Simulation summary

PBEsol run on TlAg (No. 221) finished: B0 = 59 GPa
PBEsol run on YFe4Al8 (No. 139) finished: electronic density of states near the Fermi level (within about 0.4 eV) = 0.572 states/eV per atom, DOS spin polarization near EF = -27.43 %, largest atomic spin magnetic moment = 1.389 Bohr magnetons
PBEsol run on zinc-blende BP (F-43m), Si substituting for P, 1 in 27 (remark: doubtful: the moment doesn't fit the electron count, so bands are partly filled on this k-mesh) finished: net magnetic moment of the simulation cell (spin only) = 0.754 Bohr magnetons, largest atomic spin magnetic moment = 0.024 Bohr magnetons
GFN1-xTB (tight binding) run on ordered Al0.8Ga0.2As (No. 8) finished: atomic volume = 22.1 Å3/atom
HSE06@PBE run on Cs2TeCl6 (111) surface (No. 225), 11.6 Å thick layer finished: ionization potential (IP) = 6.44 eV
PBEsol run on ordered Si2.5Ge0.5C2 (No. 8), H(i)×, supercell size: 30 atoms finished: electronic density of states near the Fermi level (within about 0.4 eV) = 0.062 states/eV per atom
PBE run on CsRbScTlCl6 (F-43m) finished: harmonic average of the effective mass of holes over crystal directions = 0.654 m0
PBEsol run on half-Heusler DyNiSb (110) surface, 4.4 Å thick layer finished: magnetization M = 1.60 μB/atom
MACE-MPA-0 (machine-learned potential) run on IrPtO4 (P-421m), (100) surface, 4.6 Å film finished: surface energy = 1.29 J/m2
PBEsol run on Sc2PCl3 (No. 123) finished: electronic density of states near the Fermi level (within about 0.4 eV) = 0.283 states/eV per atom
revPBE+D3 run on Mg3Sn (No. 65) (remark: doubtful: it includes the strain energy of another functional's geometry) finished: E_form = -0.14 eV atom⁻¹
r²SCANh run on ordered ZnSe0.5S0.5 (No. 115) finished: theoretical electronic band gap = 2.89 eV
PBE run on rock-salt LuBi (001) surface, 6.2 Å thick layer finished: surface energy = 0.44 J/m2
SCC-DFTB (tight binding) run on 3C-Ag (001) surface, 12.2 Å thick layer finished: surface energy = 1.19 J/m2 [measured: Ag (Fm-3m): mean surface energy 1.14 J/m² (crystal-vapor)]
AM05 run on WNi (P4/mmm), (110) surface, 3.7 Å film finished: theoretical electronic band gap = 0.00 eV
SevenNet-l3i5 (machine-learned potential) run on ordered Ta0.5Nb0.5N (No. 164) finished: elastic tensor component C44 = 162.6 GPa, Hill-averaged Poisson ratio = 0.273, longitudinal wave velocity of the polycrystalline aggregate = 6.963 km s⁻¹, speed of sound (shear waves, polycrystal) = 3.891 km s⁻¹, elastic Debye temperature θD = 579.6 K
PBEsol run on MnFeNi (11-20) surface (No. 156), 6.1 Å thick layer (remark: doubtful) finished: work function = 4.54 eV
SevenNet-l3i5 (machine-learned potential) run on RhPtO4 (No. 156), F(O) (site 2 of 4), 1 out of 16 (remark: doubtful: it includes the strain energy of another functional's geometry) finished: ΔE_sub = -0.28 eV
rev-vdW-DF2 run on trigonal IrTe2, I(Te), 1 out of 18 (remark: doubtful) finished: electronic density of states near the Fermi level (within about 0.4 eV) = 0.488 states/eV per atom
WC run on δ-WN (P-6m2), (11-20) surface, 8.6 Å film finished: work function = 4.32 eV [measured: WN (phase not stated): work function 5 eV (capacitor top electrode material)]
PBEsol run on LiAuAsCl (Pmmn) (remark: doubtful: the k-mesh, or the interpolation on it, may be too coarse) finished: electronic density of states near the Fermi level (within about 0.2 eV) = 0.164 states/eV per atom
PBE+D4 run on chalcopyrite CuGaSe2, Ga(Cu)×, supercell size: 32 atoms finished: theoretical ε(lowest unoccupied) − ε(highest occupied) = 0.000 eV
PBEsol run on Ni2TlS2 (No. 139), Vac(Tl)×, supercell size: 25 atoms finished: electronic density of states near the Fermi level (within about 0.4 eV) = 0.980 states/eV per atom
PBE run on FeCo2 (0001) surface (No. 164), 12.3 Å thick layer finished: electronic density of states near the Fermi level (within about 0.2 eV) = 1.271 states/eV per atom, DOS spin polarization near EF = -72.98 %, largest atomic spin magnetic moment = 2.537 Bohr magnetons